Simulation summary

When Sc<sub>2</sub>RuCu [P4/mmm] is calculated with r2SCAN+rVV10, the density is 6.39 g/cm³, the energy above competing phases is -13 meV/atom, the cohesive energy is 5.29 eV/atom and the states at Fermi level is 0.61 per eV per atom.

When AgZnGaS<sub>3</sub> [Cm] is calculated with HSE06, the calculated least direct gap is 1.98 eV and the calculated band gap with spin-orbit coupling is 1.93 eV.

When the (001) face of Cu<sub>2</sub>Al<sub>2</sub>TeS<sub>3</sub> [C2] is calculated with r²SCAN, the surface energy is 0.5 J/m².

We ran r2SCAN+rVV10 on the (102) face of CuAl<sub>5</sub> [P4/mmm] and found that its work function is 4.2 eV.

We ran r2SCANh on La16FeO16Se3S8 [Cm] and found that its calculated band gap is 1.3 eV.

When the (110) surface of Al2SiSe [I-42d] is calculated with r²SCAN, the ionization energy is 5.3 eV.

We ran r²SCAN on BaSrTi2O6 [Fm-3m] and found that its magnetic moment is 0.0 μB per atom.

We ran r2SCAN+rVV10 on Cs<sub>2</sub>Pd<sub>2</sub>Au [R-3m] and found that its calculated band gap is 0.0 eV.

We ran r²SCAN on Nb<sub>5</sub>Se<sub>4</sub> [I4/m] and found that its surface energy of the lowest termination of the easiest face is 0.33 J/m².

When Sr<sub>3</sub>CdS<sub>4</sub> [P-43m] is calculated with r²SCAN, the formation energy is -1.8 eV per atom.

We ran RPA, on RPBE's structures on the (101) face of ZrNb<sub>2</sub>C<sub>3</sub> [Immm] and found that its adsorption energy of CO in the RPA is -1.16 eV.

When Sb<sub>16</sub>Te<sub>3</sub> [R-3m] is calculated with r2SCAN+D4, the magnetic moment is 0.0 μB per atom.

When RbAu(SeO4)2 [C2/m] is calculated with r²SCAN, the electron effective mass is 2.03 electron masses.

When the (001) face of ZrTaN<sub>2</sub> [P4/mmm] is calculated with LDA, the surface energy is 1.8 J/m².

When SrCu<sub>2</sub>Al<sub>3</sub> [P6/mmm] is calculated with r²SCAN, the spin polarisation of the current, negative for the minority spin is 0.00 %, the lowest plasma frequency of any direction is 5.28 eV, the highest plasma frequency of any direction is 5.32 eV, the resistivity times mean free path is 15.6 10⁻¹⁶ Ω m², the resistivity times mean free path, along the best axis is 15.4 10⁻¹⁶ Ω m² and the resistivity times mean free path, along the worst axis is 16.0 10⁻¹⁶ Ω m².

We ran r2SCAN+rVV10 on ordered Ba<sub>0.5</sub>Ca<sub>0.5</sub>Cl<sub>2</sub> [P2/c] and found that its formation energy is -2.9 eV per atom.

We ran r²SCAN on CoPd<sub>15</sub>Se<sub>32</sub> [P-1] and found that its density is 6.91 g/cm³.

When the (01-18) face of Lu<sub>2</sub>ScNi<sub>9</sub> [R3m] is calculated with r²SCAN, the surface energy is 2.1 J/m².

We ran r2SCAN+rVV10 on a neutral S vacancy in La<sub>5</sub>GeS<sub>4</sub> [I4/m] and found that its change of the net moment by a vacancy is 0.00 μB.

When the (11-4) face of Pd<sub>7</sub>Au<sub>5</sub> [C2/m] is calculated with r²SCAN, the work function is 5.3 eV.

We ran r²SCAN on Mn2FeGe5 [P-4n2] and found that its largest atomic moment is 2.72 μB, its magnetisation is 0.00 T, its size of the spin polarisation at Fermi level is 51 % and its lead of parallel spins over the best other order is -133 meV per magnetic atom.

When Zn2GaO2N [Cmc21] is calculated with r2SCAN+rVV10, the formation energy is -1.3 eV per atom.

When Zr<sub>15</sub>N<sub>16</sub> [P-1] is calculated with r²SCAN, the surface energy of the lowest termination of the easiest face is 1.47 J/m².

We ran r2SCAN+rVV10 on Cs<sub>2</sub>AuBr<sub>5</sub> [I4mm] and found that its formation energy is -1.2 eV per atom.

We ran band alignment (HSE06, as a correction to r2SCAN+rVV10) on the (11-20) face of calcium orthotellurate [R-3] (remark: from the mean of two faces 0.8 eV apart; about 1.5 eV less on a face of like energy) and found that its limiting barrier from CdTe by HSE06 is 0.63 eV and its barrier for holes from CdTe by HSE06 at the most stable face is 0.63 eV.

We ran r²SCAN on the (010) face of Hf<sub>15</sub>ZrC<sub>8</sub>N<sub>8</sub> [P1] and found that its surface energy is 2.4 J/m².

We ran r²SCAN on the (100) face of LaSb<sub>3</sub>O<sub>9</sub> [Cmcm] and found that its ionization energy is 7.1 eV.

When the (0001) surface of Mn3Fe2Ge3 [P63/mcm] is calculated with r²SCAN, the adsorption energy of O by r2SCAN is -0.487 eV.

We ran r²SCAN on V<sub>6</sub>IrGe [Pm-3] and found that its formation energy is -0.5 eV per atom.

We ran r2SCANh on Ag<sub>4</sub>TiIr<sub>3</sub>(SO<sub>4</sub>)<sub>8</sub> [P-1] (remark: the magnetic order is undecided) and found that its magnetic moment is 0.0 μB per atom.

When Ba<sub>2</sub>ReN<sub>3</sub> [Cmce] is calculated with r²SCAN, the volume is 19 Å³ per atom.

We ran r²SCAN on Nb3Cr3C [Fd-3m] and found that its density is 7.81 g/cm³, its energy above competing phases is 139 meV/atom, its cohesive energy is 5.45 eV/atom and its states at Fermi level is 0.19 per eV per atom.